Compound; Symmetry; System; Method; Result; lab value
Lu2AgCuTe4; P-4; -; r²SCAN+rVV10; heat of formation -0.96 eV per atom; -
LiNbWO6; P-421m; -; DFT-HSE06; computed minimum direct band gap 3.96 eV; -
alpha-LiFeO2-type LiInO2; -; -; a calculation of effective masses (r²SCAN on HSE06's structure, without spin-orbit coupling); "direction-averaged hole mass 1.32 m0; electron density-of-states effective mass 0.30 m0; m*e along the lightest axis 0.30 m0; electron effective mass in the heaviest direction 0.31 m0; energy of the next band above the CBM at the same k-point, relative to the CBM 3.59 eV; hole DOS mass 5.31 m0"; -
LiY2MgRh8; P-4m2; -; DFT-r2SCAN; "crystallographic density Dx 8.60 g/cc; energy above the convex hull of competing phases 10 meV atom⁻¹; cohesion energy 5.08 eV per atom; DOS at the Fermi level 0.84 per eV per atom"; -
S3O8; P1; -; r²SCAN+rVV10; volume per atom 14.3 Å3/atom; -
SrTiN2; P4/nmm; -; r²SCAN+rVV10; net magnetic moment μ 0.00 μB/atom; -
La2ThO4I2; I4/mmm; -; DFT-HSE06; computed bandgap energy 4.80 eV; -
zircon-type ThGeO4; -; -; DFT-r2SCAN; "ε∞ 3.73; lowest optical phonon frequency ω_opt(Γ) 107 1/cm; highest zone-centre phonon wavenumber with the longitudinal-optical (LO) correction 832 1/cm"; -
ordered TlI0.75Br0.25; Im-3m; -; r²SCAN+rVV10; heat of formation -0.76 eV per atom; -
ZrCu2; I4/mmm; wavelength: 633, thickness: 10; DFT-PBE; "CIELAB red–green component 0.00; b* (yellowness/blueness) 9; C* value in CIELAB colour space 9; α_sol (flat surface) 44 %; luminous transmittance T_lum at a film thickness of 10 nm 26 %; spectral width of the hyperbolic region 0.00 eV"; -
Zn2F5; Immm; -; r²SCAN+rVV10; "crystallographic density Dx 4.33 g/cc; energy above the convex hull of competing phases 104 meV atom⁻¹; cohesion energy 3.27 eV per atom; DOS at the Fermi level 0.34 per eV per atom"; -
InTiNbN4; Ima2; -; r²SCAN, of the electrons alone, at long wavelengths; "refractive index 3.113; birefringence magnitude 0.105"; -
OsSbTe; P21/c; -; r²SCAN+rVV10; "lowest optical phonon frequency ω_opt(Γ) 85 1/cm; highest zone-centre phonon wavenumber with the longitudinal-optical (LO) correction 254 1/cm; mean polar phonon frequency 169 1/cm"; -
Ba9HfSn8O27; R-3; -; DFT-r2SCAN; electron band mass 0.25 m0; -
Ti3InH; P63/mmc; -; DFT-PBEsol; net magnetic moment μ 0.00 μB/atom; -
YTiGe; P4/nmm; -; DFT-r2SCAN; net magnetic moment μ 0.16 μB/atom; -
Sc4OSe5; C2/m; element: O; a learned potential, harmonic, on a structure that the potential relaxed and DFT didn't; "wavenumber of the lowest-lying q = 0 optical phonon computed with an ML potential (negative for an unstable mode) 76 1/cm; highest Γ-point phonon frequency without LO-TO splitting (machine-learning potential) 803 1/cm; lowest phonon frequency at cell-doubling wavevectors from a machine-learning potential (negative if imaginary) 33 1/cm; imaginary soft-mode frequency from an ML potential (most negative value, 0 if none) 0 1/cm; phonon ω_max (MLIP) 887 1/cm; MLIP-predicted mean phonon wavenumber 194 1/cm"; -
LaH; Fm-3m; -; r²SCAN+rVV10; heat of formation -0.53 eV per atom; -
PbGa2S4; I4; -; DD-r²SCANH with spin-orbit coupling; Eg^dir − Eg (DD-r2SCANH) 0.16 eV; -
Zr2TiMoGe2; Immm; -; PBEsol with the coupling to phonons; electronic specific heat coefficient γ 8.77 mJ/(mol K²); -
Sr5Ge3; I4/mcm; -; DFT-r2SCAN; "current spin polarization P (majority minus minority) 0.0 %; lowest intraband plasma frequency over all polarization directions 0.60 eV; free-carrier plasma frequency along the direction where it is highest 1.32 eV; resistivity × mean free path (ρλ) 102.0 10⁻¹⁶ Ω m²; best-axis resistivity scaling figure of merit ρ0 × λ 72.9 10⁻¹⁶ Ω m²; resistivity × electron MFP, worst axis 504.3 10⁻¹⁶ Ω m²"; -
K3PS3; R3m; -; DFT-r2SCAN; "crystallographic density Dx 2.11 g/cc; energy above the convex hull of competing phases 47 meV atom⁻¹; cohesion energy 3.22 eV per atom"; -
LaSeBr; P21/c; -; r²SCAN+rVV10; net magnetic moment μ 0.00 μB/atom; -
SbSeI; Pnma; -; r²SCAN with spin-orbit coupling; "r2SCAN spin splitting at the valence band maximum 0.000 meV; valence-band-edge Rashba constant calculated with r²SCAN 0.00 eV Å; r2SCAN spin splitting at the conduction band minimum 0.000 meV; αR (CBM, r2SCAN) 0.00 eV Å; valence-band-edge valley splitting calculated with r²SCAN 0.000 meV"; -
Tl4BS3I; Cm; -; DFT-r2SCAN; net magnetic moment μ 0.00 μB/atom; -
RuRhSb2; P21/m; element: Sb; r²SCAN+rVV10, harmonic; single-axis r.m.s. atomic displacement √⟨u²⟩ of Sb at T = 298 K (r2SCAN with van der Waals correction) 0.064 Å; -
YCuZn2O4; P-3m1; -; DFT-r2SCAN; volume per atom 13.4 Å3/atom; -
stannite Cu2ZnSiTe4; I-42m; -; r²SCAN with spin-orbit coupling; r2SCAN+SOC band gap 0.33 eV; band gap 1.47 eV (tetragonal)
ThNbB4; Cmmm; -; DFT-r2SCAN; heat of formation -0.66 eV per atom; -
K2HgSnTe4; I-42m; -; r²SCAN+rVV10; "crystallographic density Dx 5.58 g/cc; energy above the convex hull of competing phases -24 meV atom⁻¹; cohesion energy 2.70 eV per atom"; -
LiTaB4; P6/mmm; -; DFT-r2SCAN; net magnetic moment μ 0.00 μB/atom; -
NaLi3O; R3m; -; DFT-r2SCAN; r2SCAN square-wire resistivity ρ (w = 8 nm, T = 300 K) 18.2 μΩ cm; -